La on Si's site near the interface of SiO2 on Si0.75Ge0.25(001) strained to Si, distance to interface 1 = 1.7 Å, in a-SiO2, O coordination number 4 by HISS (remark: one site in one model; shallow levels aren't counted) => charge state with the lowest formation energy at every Fermi level in the Si0.75Ge0.25 gap -1 e